Simulation summary

Calculations on V₄TiC₅ [R3̄m] with GFN1-xTB (tight binding) yield a volume of 8.8 A^3/atom. With WC, we obtain for Ga₇P₂As₃Sb₂ [Cm] a formation enthalpy of -0.25 eV per atom. Calculations on VSn₄ [I4̄2m] with optPBE-vdW yield a density of states within about 0.4 eV of the Fermi energy of 0.613 states/eV per atom. With SevenNet-l3i5 (machine-learned potential), we obtain for PbIrF₆ [R3̄] (remark: doubtful: it relaxed to a cell whose proportions differ from the given one's by over 8%) a lowest zone-centre optic mode frequency (negative when imaginary) of 69.26 cm-1. Calculations on ordered ZrPtTe₁.₅Se₂.₅ [Pm] (uniaxial [010] strain of +0.8%) with r2SCAN+rVV10 yield a volume of 25.7 A^3/atom. With HSE03, we obtain for Mg₄Co₂NiZn [R3̄m] a volume of 15.9 A^3/atom. With HSEsol, we obtain for Nb₂MoReS₈ [P3m1] a maximum local spin moment of 0.329 μ_B. With PBEsol, we obtain for brookite titania [Pbca] (+3.38% [001]/[010] shear strain) a strain energy of 3.273 meV atom⁻¹ and a shear stress of 2.904 GPa. With GLLB-SC, we obtain for BTe [Fmm2] (+3.38% [010]/[100] shear strain) (remark: doubtful) a harmonic average of the effective mass of holes over crystal directions of 0.290 m₀. With r²SCAN, we obtain for BaPt₄Ag [F4̄3m] a formation enthalpy of -0.44 eV per atom. Calculations on TlSnSbBr₆ [P312] with PBEsol yield a formation enthalpy of -0.84 eV per atom. With r²SCAN, we obtain for TiFeCoGe [F4̄3m] a volume of 12.0 A^3/atom. Calculations on ordered Si₀.₈Ge₀.₂S₀.₂Se₁.₈ [Cm] with r2SCAN+D3(BJ) yield a harmonic average of the effective mass of holes over crystal directions of 0.438 m₀. Calculations on KBaAs [P6̄2m] with PET-OMat-S (machine-learned potential) (remark: without LO-TO splitting) yield a highest optical phonon frequency at Γ of 162 cm-1. With LDA, we obtain for Cs3Ag2I [P4/mmm] (remark: doubtful: it relaxed to a cell whose proportions differ from the given one's by over 8%) a bulk elastic modulus of 16 GPa. With SevenNet-0 (machine-learned potential), we obtain for Fe3Pd3Ni2 [Pmmm] a Voigt–Reuss–Hill shear modulus of 34.25 GPa, an isotropic Young's modulus in the Voigt–Reuss–Hill (VRH) scheme of 93.59 GPa, a Poisson's ratio from the Hill-averaged bulk and shear moduli of 0.366, a vL (polycrystal) of 4.101 km s⁻¹, a transverse acoustic velocity vT in polycrystalline form of 1.885 km s⁻¹ and a Debye temperature from elastic constants of 268.9 K. With PET-OMat-S (machine-learned potential), we obtain for YIr3Si2 [P6/mmm] a lowest zone-centre optic mode frequency (negative when imaginary) of 52.72 cm-1. With r²SCAN, we obtain for Fe2PdNi5 [Pbam] a density of states within about 0.4 eV of the Fermi energy of 0.642 states/eV per atom, a spin polarisation in the vicinity of the Fermi level of -58.78 % and a maximum local spin moment of 3.196 μ_B. Calculations on Ti7W6 [R-3m] with SevenNet-l3i5 (machine-learned potential) yield a volume of 17.5 A^3/atom. Calculations on Ag3In [I4/mmm] (+1.6% uniaxial strain along [001], other dimensions held) with MS2 yield a density of states within about 0.2 eV of the Fermi energy of 0.301 states/eV per atom and a mean Fermi velocity ⟨vF⟩ of 12.39 10⁵ m/s. With MS2, we obtain for SrAlGeH [P3m1] a harmonic average of the effective mass of holes over crystal directions of 1.150 m₀. With r²SCAN, we obtain for Nb₄CrMoB₄ [P4/m] (keeping the Nb₄CrCuB₄ lattice) a bulk elastic modulus of 309 GPa. With SevenNet-0 (machine-learned potential), we obtain for Cd₂N [Pbcn] a formation enthalpy of 0.51 eV per atom. Calculations on C₂F₆Se [P2₁/m] (3 GPa) with r2SCAN0 yield a computed Eg^dir of 5.401 eV.